We ran r2SCAN on near-interface oxygen vacancy in a-Al2O3/a-In3GaZn2O8 (3.2 Å from interface 2 in a-Al2O3, coordinated by 3 Al, E_F at the a-In3GaZn2O8 VBM, chemical potential referenced to O2 molecules) (remark: one site in one model; a nearby site is lower; a lower state of another sort isn't counted; not converged with the cell's size; a lower structure may be missing; not checked against measurements) and found that its formation energy (charge +2) is 1.48 eV.